Computed values

triclinic S1 Sb1 Se2 Zn1 in P-1, triclinic | r²SCAN+D3(BJ) | cell volume per atom 24.2 Å³/atom
W5RuN6 in P-6m2 | PBEsol | cell volume per atom 10.1 Å³/atom
HPbSeBr in C2/m | r²SCAN+rVV10 | cell volume per atom 25.4 Å³/atom
tetragonal N2 O1 Zr2 in I4/mmm, tetragonal, -0.8% (001) biaxial strain | SevenNet-l3i5 (machine-learned potential) | cell volume per atom 18.2 Å³/atom
trigonal ordered PbSi$_{0.5}$Ge$_{0.5}$C in P3m1, trigonal | r2SCAN | cell volume per atom 19.3 Å³/atom
cubic Ta3 Te1 in Pm-3n, cubic | r²SCAN-L | cell volume per atom 18.5 Å³/atom
tetragonal Mg1 N1 O1 Sc1 in P4/mmm, tetragonal, -2.4% strain applied along the [001] axis | WC | cell volume per atom 10.5 Å³/atom
monoclinic F2 N2 Zn1 in C2/m, monoclinic | r²SCAN+D3(BJ) | cell volume per atom 13.8 Å³/atom